First-principles data

At the r2SCAN meta-GGA level, a neutral Se-on-S antisite (site 3 of 3) in ordered Hg₀.₂Zn₀.₈S₀.₆Se₀.₄ (space group #44) (cell size N_atoms = 30) shows a mean outward shift of the defect site's first shell of neighbours of 0.085 Å and a largest shift of a host atom of 0.091 Å. At the r2SCAN meta-GGA level, a neutral Mg vacancy (next to 5 Se and 1 Te) in ordered MgPbSe₁.₅Te₀.₅ (space group #1) (cell size N_atoms = 32) shows a mean outward shift of the defect site's first shell of neighbours of 0.234 Å and a largest shift of a host atom of 0.783 Å. At the r2SCAN meta-GGA level, a neutral Zn vacancy (site 1 of 3) in Sr₄Zn₃Ge (strontium zinc germanide) (space group #25) (cell size N_atoms = 32) shows a mean outward shift of the defect site's first shell of neighbours of 0.169 Å and a largest shift of a host atom of 0.172 Å. At the r2SCAN meta-GGA level, a neutral Au vacancy in LaAuBi (space group P63/mmc) (36-atom cell) shows a mean outward shift of the defect site's first shell of neighbours of -0.101 Å and a largest shift of a host atom of 0.119 Å. According to r2SCAN meta-GGA, a neutral Sc-on-La antisite in LaScAl₂ intermetallic (space group #225) (cell size N_atoms = 64) has a mean outward shift of the defect site's first shell of neighbours of -0.202 Å and a largest shift of a host atom of 0.202 Å. According to r²SCAN+rVV10, a neutral Se vacancy (next to 2 Nb and 1 Pd) in PdNb2S2Se4 (space group C2/m) (27-atom cell) has a mean outward shift of the defect site's first shell of neighbours of 0.078 Å and a largest shift of a host atom of 0.172 Å. According to r2SCAN meta-GGA, a neutral Co-on-Si antisite in Sr2RhCoSi2 (space group P-4m2) (24-atom cell) has a mean outward shift of the defect site's first shell of neighbours of 0.022 Å and a largest shift of a host atom of 0.054 Å. According to r2SCAN meta-GGA, a neutral La vacancy in NaCl-type LaS (cell size N_atoms = 32) has a mean outward shift of the defect site's first shell of neighbours of 0.016 Å and a largest shift of a host atom of 0.016 Å. At the r2SCAN meta-GGA level, a neutral Cu vacancy in Sc4Cu2ZnAl (space group R-3m) (32-atom cell) shows a mean outward shift of the defect site's first shell of neighbours of -0.013 Å and a largest shift of a host atom of 0.189 Å. According to r2SCAN meta-GGA, a neutral Sc vacancy in ScGe2 (space group C2/c) (48-atom cell) has a mean outward shift of the defect site's first shell of neighbours of -0.091 Å and a largest shift of a host atom of 0.148 Å. According to r2SCAN meta-GGA, a neutral Al-on-Sc antisite in YSc2AlN4 (space group R-3m) (32-atom cell) has a mean outward shift of the defect site's first shell of neighbours of -0.076 Å and a largest shift of a host atom of 0.106 Å. According to r2SCAN meta-GGA, a neutral Se-on-S antisite in S1 Se2 Y2 (space group #71) (cell size N_atoms = 35) has a mean outward shift of the defect site's first shell of neighbours of 0.062 Å and a largest shift of a host atom of 0.062 Å. At the r2SCAN meta-GGA level, a neutral Al vacancy in ScGa3Al2N6 (space group P-4m2) (48-atom cell) shows a mean outward shift of the defect site's first shell of neighbours of 0.522 Å and a largest shift of a host atom of 0.824 Å. According to r2SCAN meta-GGA, a neutral Li-on-Ta antisite in LiSr₃TaO₆ (lithium strontium tantalum oxide) (space group #167) (cell size N_atoms = 44) has a mean outward shift of the defect site's first shell of neighbours of 0.031 Å and a largest shift of a host atom of 0.217 Å. According to r2SCAN meta-GGA, a neutral Ru vacancy in V₇Ru intermetallic (space group #229) (cell size N_atoms = 32) has a mean outward shift of the defect site's first shell of neighbours of -0.139 Å and a largest shift of a host atom of 0.139 Å. According to r2SCAN meta-GGA, a neutral Au-on-Ti antisite in TiAu intermetallic (space group #123) (cell size N_atoms = 32) has a mean outward shift of the defect site's first shell of neighbours of 0.034 Å and a largest shift of a host atom of 0.067 Å. At the DFT (PBEsol) level, a neutral Te vacancy (site 1 of 3) in ordered Sn₀.₂Ge₀.₈S₀.₄Te₀.₆ (space group #8) (cell size N_atoms = 30) shows a mean outward shift of the defect site's first shell of neighbours of -0.384 Å and a largest shift of a host atom of 0.655 Å. According to DFT (PBEsol), a neutral F vacancy in NbGaF₆ (niobium gallium fluoride) (space group #149) (cell size N_atoms = 24) has a mean outward shift of the defect site's first shell of neighbours of 0.300 Å and a largest shift of a host atom of 1.022 Å. At the DFT (PBEsol) level, a neutral Co vacancy in GdCo₂Si₂ (gadolinium cobalt silicide) (space group #139) (cell size N_atoms = 40) shows a mean outward shift of the defect site's first shell of neighbours of -0.210 Å and a largest shift of a host atom of 0.223 Å. According to r2SCAN meta-GGA, a neutral Pd-on-In antisite in Pd₅InGe (palladium indium germanide) (space group #123) (cell size N_atoms = 28) has a mean outward shift of the defect site's first shell of neighbours of -0.023 Å and a largest shift of a host atom of 0.037 Å. According to r2SCAN meta-GGA, a neutral W-on-Zn antisite in WPd6Zn (space group P4/mmm) (32-atom cell) has a mean outward shift of the defect site's first shell of neighbours of -0.034 Å and a largest shift of a host atom of 0.057 Å. At the r2SCAN meta-GGA level, a neutral Ca-on-Au antisite in CaAu₂In intermetallic (space group #225) (cell size N_atoms = 32) shows a mean outward shift of the defect site's first shell of neighbours of 0.182 Å and a largest shift of a host atom of 0.263 Å. At the r2SCAN meta-GGA level, a neutral Br vacancy in TlMnVBr₆ (thallium manganese vanadium bromide) (space group #149) (cell size N_atoms = 27) shows a mean outward shift of the defect site's first shell of neighbours of 0.439 Å and a largest shift of a host atom of 0.569 Å. At the r2SCAN meta-GGA level, a neutral Si-on-Al antisite in NaAlSi (sodium aluminum silicide) (space group #129) (cell size N_atoms = 24) shows a mean outward shift of the defect site's first shell of neighbours of -0.062 Å and a largest shift of a host atom of 0.063 Å.